Simulation summary

Na3TaO4 (C2/m), gap: HSE06, wavelength: 589, thickness: 500 by an independent-particle absorption spectrum (r2SCAN, shifted to HSE06's gap) -> computed height of the onset of absorption above the band gap 0.08 eV, refractive index at 589 nm 1.71, birefringence at 589 nm 0.016
NbTeCl (R3m, no. 160), gap: HSE06, wavelength: 589, thickness: 500 by an independent-particle absorption spectrum (r2SCAN+rVV10, shifted to HSE06's gap) -> computed height of the onset of absorption above the band gap 0.57 eV, refractive index at 589 nm 4.82, birefringence at 589 nm 2.429
NbOBr₂F (Imm2, no. 44), gap: HSE06, wavelength: 589, thickness: 500 by an independent-particle absorption spectrum (r2SCAN, shifted to HSE06's gap) -> computed height of the onset of absorption above the band gap 0.37 eV, spread of the onset of absorption between polarisations 0.30 eV, absorption coefficient at 589 nm 0.00 per μm, limiting solar efficiency of a film 500 nm thick 7.5 %
ordered GeTe₀.₅Se₀.₅ (R3m, no. 160), gap: G0W0, wavelength: 1064, thickness: 500 by an independent-particle absorption spectrum (r2SCAN, shifted to G0W0's gap) -> computed height of the onset of absorption above the band gap 0.54 eV, spread of the onset of absorption between polarisations 0.00 eV, absorption coefficient at 1064 nm 10.95 per μm, limiting solar efficiency of a film 500 nm thick 12.7 %, refractive index at 1064 nm 5.49, birefringence at 1064 nm 2.076
Mg₆Al₆As₈S₁₅ (P2/m, no. 10), gap: HSE06, wavelength: 589, thickness: 500 by an independent-particle absorption spectrum (r2SCAN+rVV10, shifted to HSE06's gap) -> computed height of the onset of absorption above the band gap 0.01 eV, refractive index at 589 nm 2.73, birefringence at 589 nm 0.397
Cs₂Na₂BeP₂ (R-3m, no. 166), gap: HSE06, wavelength: 589, thickness: 500 by an independent-particle absorption spectrum (r2SCAN, shifted to HSE06's gap) -> computed height of the onset of absorption above the band gap 0.63 eV, spread of the onset of absorption between polarisations 0.09 eV, absorption coefficient at 589 nm 0.59 per μm, limiting solar efficiency of a film 500 nm thick 15.2 %
ScOBr (Pmmn, no. 59), gap: own, wavelength: 589, thickness: 500 by r2SCAN+D4 -> computed height of the onset of absorption above the band gap 0.36 eV, computed Kane energy of the transition across the least direct gap 0.21 eV, spread of the onset of absorption between polarisations 0.25 eV, absorption coefficient at 589 nm 0.00 per μm, limiting solar efficiency of a film 500 nm thick 0.0 %, refractive index at 589 nm 2.08
BaCaNb₄O₈ (P2₁/m, no. 11), gap: HSE06, wavelength: 589, thickness: 500 by an independent-particle absorption spectrum (r2SCAN, shifted to HSE06's gap) -> computed height of the onset of absorption above the band gap 0.11 eV, refractive index at 589 nm 3.21, birefringence at 589 nm 1.406
CsHgTeF (Cmc2₁, no. 36), gap: own, wavelength: 589, thickness: 500 by an independent-particle absorption spectrum (r2SCAN, shifted to r2SCAN+rVV10's gap) -> computed height of the onset of absorption above the band gap 0.03 eV, spread of the onset of absorption between polarisations 1.21 eV, absorption coefficient at 589 nm 11.70 per μm, limiting solar efficiency of a film 500 nm thick 24.3 %, refractive index at 589 nm 2.57, birefringence at 589 nm 0.852
NbOBr₂ (C2/m, no. 12), gap: HSE06, wavelength: 589, thickness: 500 by an independent-particle absorption spectrum (r2SCAN, shifted to HSE06's gap) -> computed height of the onset of absorption above the band gap 0.45 eV, refractive index at 589 nm 2.61, birefringence at 589 nm 0.624
LiPaF6 (Fm-3m), gap: own, wavelength: 589, thickness: 500 by r2SCAN -> computed height of the onset of absorption above the band gap 0.59 eV, computed Kane energy of the transition across the least direct gap 0.00 eV, spread of the onset of absorption between polarisations 0.00 eV, absorption coefficient at 589 nm 0.00 per μm, limiting solar efficiency of a film 500 nm thick 0.0 %, refractive index at 589 nm 1.51
Ba₂(O₂)F₂ (C2/m, no. 12), gap: HSE06, wavelength: 589, thickness: 500 by an independent-particle absorption spectrum (r2SCAN, shifted to HSE06's gap) -> computed height of the onset of absorption above the band gap 0.72 eV, spread of the onset of absorption between polarisations 0.16 eV, absorption coefficient at 589 nm 0.00 per μm, limiting solar efficiency of a film 500 nm thick 0.0 %, refractive index at 589 nm 1.67, birefringence at 589 nm 0.081
Na₂PdSe₂ (Cmc2₁, no. 36), gap: own, wavelength: 589, thickness: 500 by r2SCAN -> computed height of the onset of absorption above the band gap 0.51 eV, computed Kane energy of the transition across the least direct gap 0.21 eV, spread of the onset of absorption between polarisations 0.10 eV, absorption coefficient at 589 nm 28.85 per μm, limiting solar efficiency of a film 500 nm thick 17.8 %, refractive index at 589 nm 3.63
Cs7S4I8 (C222), gap: own, wavelength: 589, thickness: 500 by r2SCAN+rVV10 -> computed height of the onset of absorption above the band gap 0.64 eV, computed Kane energy of the transition across the least direct gap 0.00 eV, refractive index at 589 nm 2.17, birefringence at 589 nm 0.603
K₂Te₃ (C2/c, no. 15), gap: HSE06, wavelength: 589, thickness: 500 by an independent-particle absorption spectrum (r2SCAN, shifted to HSE06's gap) -> computed height of the onset of absorption above the band gap 0.66 eV, limiting solar efficiency of a film 500 nm thick 15.7 %, birefringence at 589 nm 3.408
MgInCl3 (Pnma), gap: G0W0, wavelength: 230, thickness: 500 by an independent-particle absorption spectrum (r2SCAN+rVV10, shifted to G0W0's gap) -> computed height of the onset of absorption above the band gap 0.00 eV, refractive index at 230 nm 2.44, birefringence at 230 nm 0.619
In₂TeSe₂ (I4₁md, no. 109), gap: own, wavelength: 589, thickness: 500 by PBEsol -> computed height of the onset of absorption above the band gap 0.07 eV, computed Kane energy of the transition across the least direct gap 4.60 eV, spread of the onset of absorption between polarisations 0.51 eV, absorption coefficient at 589 nm 5.51 per μm, limiting solar efficiency of a film 500 nm thick 29.9 %, refractive index at 589 nm 3.28
AlOBr (Pmmn, no. 59) by an independent-particle absorption spectrum (r2SCAN+rVV10, shifted to G0W0's gap) -> computed height of the onset of absorption above the band gap 0.37 eV
Ba₃InSb₃ (C2/m, no. 12), gap: own, wavelength: 589, thickness: 500 by r2SCAN -> computed height of the onset of absorption above the band gap 0.27 eV, computed Kane energy of the transition across the least direct gap 0.00 eV
SrCaTi₂O₆ (Pmc2₁, no. 26), gap: HSE06, wavelength: 589, thickness: 500 by an independent-particle absorption spectrum (r2SCAN+rVV10, shifted to HSE06's gap) -> computed height of the onset of absorption above the band gap 0.22 eV, refractive index at 589 nm 2.29, birefringence at 589 nm 0.023
K2PtP2 (Cmcm), gap: HSE06, wavelength: 589, thickness: 500 by an independent-particle absorption spectrum (r2SCAN+rVV10, shifted to HSE06's gap) -> computed height of the onset of absorption above the band gap 0.19 eV, spread of the onset of absorption between polarisations 0.67 eV, absorption coefficient at 589 nm 24.98 per μm, limiting solar efficiency of a film 500 nm thick 27.8 %, refractive index at 589 nm 3.21, birefringence at 589 nm 0.818
Ca5Ti2As6 (Pbam), gap: own, wavelength: 589, thickness: 500 by r2SCAN -> computed height of the onset of absorption above the band gap 0.15 eV, computed Kane energy of the transition across the least direct gap 0.00 eV, refractive index at 589 nm 3.85, birefringence at 589 nm 1.166
gamma′-GaSe, gap: HSE06, wavelength: 589, thickness: 500 by an independent-particle absorption spectrum (r2SCAN, shifted to HSE06's gap) -> computed height of the onset of absorption above the band gap 0.21 eV, spread of the onset of absorption between polarisations 1.33 eV, absorption coefficient at 589 nm 1.69 per μm, limiting solar efficiency of a film 500 nm thick 24.6 %, refractive index at 589 nm 2.94, birefringence at 589 nm 0.033 [expt.: GaSe (phase not stated): refractive index = 3 (at 514 nm), size of the birefringence = 0.35 (single crystal, approximate)]
AgNbMoO₆ (P2₁, no. 4), gap: G0W0, wavelength: 589, thickness: 500 by an independent-particle absorption spectrum (r2SCAN, shifted to G0W0's gap) -> computed height of the onset of absorption above the band gap 0.11 eV, refractive index at 589 nm 2.48, birefringence at 589 nm 0.166
tetragonal CsAuCl3 perovskite (I4/mmm), gap: HSE06, wavelength: 589, thickness: 30 by an independent-particle absorption spectrum (r2SCAN, shifted to HSE06's gap) -> computed height of the onset of absorption above the band gap 0.03 eV, spread of the onset of absorption between polarisations 0.79 eV
Rb₂AlBiH₂ (Imm2, no. 44), gap: own, wavelength: 589, thickness: 500 by r2SCAN -> computed height of the onset of absorption above the band gap 0.15 eV, computed Kane energy of the transition across the least direct gap 3.43 eV, spread of the onset of absorption between polarisations 0.69 eV, absorption coefficient at 589 nm 6.28 per μm, limiting solar efficiency of a film 500 nm thick 24.6 %, refractive index at 589 nm 2.98
Na₂SnI₄ (C2/m, no. 12), gap: HSE06, wavelength: 589, thickness: 500 by an independent-particle absorption spectrum (r2SCAN, shifted to HSE06's gap) -> computed height of the onset of absorption above the band gap 0.04 eV, refractive index at 589 nm 2.51, birefringence at 589 nm 0.688
cubic perovskite CsCaF₃, gap: G0W0, wavelength: 157, thickness: 500 by an independent-particle absorption spectrum (r2SCAN, shifted to G0W0's gap) -> computed height of the onset of absorption above the band gap 0.01 eV, spread of the onset of absorption between polarisations 0.00 eV, absorption coefficient at 157 nm 0.00 per μm, limiting solar efficiency of a film 500 nm thick 0.0 %, refractive index at 157 nm 1.56, birefringence at 157 nm 0.000
SrCaSi₂N₄ (I-4, no. 82), gap: HSE06, wavelength: 589, thickness: 500 by an independent-particle absorption spectrum (r2SCAN, shifted to HSE06's gap) -> computed height of the onset of absorption above the band gap 0.24 eV, spread of the onset of absorption between polarisations 0.08 eV, absorption coefficient at 589 nm 0.00 per μm, limiting solar efficiency of a film 500 nm thick 0.0 %, refractive index at 589 nm 2.14, birefringence at 589 nm 0.043
Ba₂HfS₄ (I4/mmm, no. 139) by an independent-particle absorption spectrum (r2SCAN, shifted to r2SCAN+rVV10's gap) -> computed height of the onset of absorption above the band gap 0.29 eV
LiIn₂SbS₂ (I-4m2, no. 119), gap: HSE06, wavelength: 589, thickness: 500 by an independent-particle absorption spectrum (r2SCAN, shifted to HSE06's gap) -> computed height of the onset of absorption above the band gap 0.04 eV, refractive index at 589 nm 2.80, birefringence at 589 nm 0.286
K₂SnS₃ (Cmc2₁, no. 36), gap: HSE06, wavelength: 589, thickness: 500 by an independent-particle absorption spectrum (r2SCAN+rVV10, shifted to HSE06's gap) -> computed height of the onset of absorption above the band gap 0.24 eV, spread of the onset of absorption between polarisations 0.60 eV, absorption coefficient at 589 nm 0.00 per μm, limiting solar efficiency of a film 500 nm thick 9.1 %, refractive index at 589 nm 2.17, birefringence at 589 nm 0.204